Simulation summary

crystal	space group	case	theory	remark	result
Ba₄MgIn	P4/mmm, No. 123	-	DFT-LDA	doubtful	D(E) averaged from about 0.2 eV below to about 0.2 eV above EF 0.851 states/eV per atom
α-Ti	P6₃/mmc, No. 194	+3% shear strain between [11-20] and [1-100]	r²SCAN	-	D(E) averaged from about 0.2 eV below to about 0.2 eV above EF 0.968 states/eV per atom; average vF 3.049 10⁵ m/s; total energy per atom referenced to zero strain 2.717 meV per atom; shearing stress 1.559 GPa